First-principles data

* LaZr<sub>2</sub>Ga<sub>2</sub> (Fmmm): OFR2 N(E) within ~0.4 eV of E<sub>F</sub> 1.108 states/eV per atom
* SnSiC3 (R-3m), on the lattice of GeSiC3: r²SCAN+rVV10 ⟨d<sub>NN</sub>⟩ 1.708 Å, avg. NN distance at the Sn site (4 neighbors) 2.013 Å